First-principles data

r²SCAN+SOC gives ordered Ba0.5Ca0.5CuZn [P-3m1] (on the lattice of BaCaAg2Zn2) a density of states within about 0.2 eV of the Fermi level of 0.621 states/eV per atom. vdW-DF-cx gives ordered SnSe1.5Te0.5 [P3m1] a volume of 27.0 Å³/atom. DFT (LDA) predicts that Rb2CaCl2I2 [I4/mmm] (+1% biaxial strain in the (001) plane) has a volume of 35.5 Å³/atom. hybrid DFT (HSE06) predicts that Mn3HgTe4 [P1] (-3% uniaxial strain along [010]) has a magnetic moment of 0.00 μB/atom. SCAN0 gives Pb2H2O2ClBr [P3m1] a volume of 19.1 Å³/atom. hybrid DFT (HSE06) gives CuInSiGeO6 [R3] a formation energy of -1.58 eV/atom. hybrid DFT (HSE06) gives Sb2GaN2As [P3m1] (remark: doubtful) a hole mass (harmonic mean over directions) of 0.456 m_e. PBEsol+D3(BJ) predicts that Ga2AlP3 [P3m1] (-1% biaxial strain in the (0001) plane) has a volume of 19.8 Å³/atom. PBEsol+U predicts that Hg3ZnS3Te [R3m] has a volume of 25.7 Å³/atom. rev-vdW-DF2 gives MgCl2 [P63mc] (remark: doubtful: two programs disagree under rev-vdW-DF2) a lattice thermal conductivity along the c axis at 300 K of 0.963 W/(m K). DFT (LDA) gives Zn3S2Te [I-4m2] (+2.4% biaxial strain in the (001) plane) a volume of 21.4 Å³/atom. B3PW91 predicts that Cs2AgYCl6 [Fm-3m] has a calculated band gap of 5.66 eV. hybrid DFT (HSE06) gives ScRh2NiB [P4/mmm] a density of states within about 0.2 eV of the Fermi level of 0.038 states/eV per atom, a shear modulus (Hill average) of 98.20 GPa, a Young's modulus (Hill average) of 254.3 GPa, an elastic constant C11 of 404.3 GPa, an elastic constant C12 of 131.7 GPa and an elastic constant C13 of 107.2 GPa. r²SCAN+D3(BJ) predicts that YAl2GaN4 [Pmm2] (remark: doubtful: it includes the strain energy of another functional's geometry) has a formation energy of -1.29 eV/atom. DFT (r2SCAN) predicts that RbVOBr2Cl2 [C2] has a bulk modulus of 8 GPa. DFT (r2SCAN) predicts that ScGe [Cmcm] has a volume of 19.1 Å³/atom. DFT-PBEsol gives In2MnMgF6 [Fm-3m] a formation energy of -2.34 eV/atom. N12 gives ZrTa2Ru6In3 [Cmmm] a density of states within about 0.4 eV of the Fermi level of 0.255 states/eV per atom and an energy of mixing from TaRu2In and ZrRu2In in the P4/mmm structure of -21.12 meV/atom. DFT (r2SCAN) predicts that ordered Mg0.5Hg0.5S0.25Se0.75 [P3m1] (-1% biaxial strain in the (10-10) plane) has a lowest optical phonon at the zone centre (negative if imaginary) of 16.75 cm⁻¹. DFT (LDA) gives Y2LuF3Br6 [C2/m] (remark: doubtful: it includes the strain energy of another functional's geometry) a formation energy of -2.87 eV/atom. DFT (r2SCAN) gives BaPd2Pt2Ag [Imm2] a volume of 19.4 Å³/atom. hybrid DFT (HSE06) predicts that CsCl-type CoSi [Pm-3m] (+1% uniaxial strain along [001]) has a magnetic moment of 0.47 μB/atom. DFT (r2SCAN) gives Mg2AuAg [Fm-3m] (started as Fm-3m) a volume of 17.6 Å³/atom. DFT (r2SCAN) predicts that Rb2Zn2OSeS [Cm] has a hole mass (harmonic mean over directions) of 0.753 m_e, a highest zone-centre vibration of the computed cell of 652.3 cm⁻¹ and an energy of mixing from Rb2Zn2OS2 and Rb2Zn2OSe2 in the C2/m structure of 4.591 meV/atom. DFT (r2SCAN) predicts that VSb2 [I4/mcm] (-3% biaxial strain in the (110) plane, other dimensions held) (remark: without LO-TO splitting) has a highest zone-center phonon of 282 cm-1. mBEEF gives RbLi2SbBr6 [R-3] (+1.6% biaxial strain in the (0001) plane, other dimensions held) a calculated smallest direct gap of 3.268 eV. DFT-PBEsol predicts that SrCuCl4 [I4/mcm] (remark: not the ground state; without LO-TO splitting) has a highest zone-center phonon of 287 cm-1. Stillinger-Weber (force field) gives Cd5HgS4Se2 [P3m1] an elastic constant C44 of 31.86 GPa, a Poisson's ratio (Hill average) of 0.256, a longitudinal speed of sound in a polycrystal of 4.338 km/s, a transverse speed of sound in a polycrystal of 2.484 km/s and an elastic Debye temperature of 278.1 K. DFT (r2SCAN) gives AuZn2Ga [R3m] a calculated band gap of 0.00 eV. r²SCAN+rVV10 gives NiCu2Al [I4/mmm] a density of states within about 0.2 eV of the Fermi level of 0.400 states/eV per atom and a mean Fermi velocity of 7.381 10⁵ m/s. PET-MAD-S 1.6 (machine-learned potential) predicts that Sc3Sb [Pm-3n] has a volume of 22.5 Å³/atom. DFT (LDA) predicts that rutile NbO2 [P42/mnm] has a density of states within about 0.2 eV of the Fermi level of 0.494 states/eV per atom.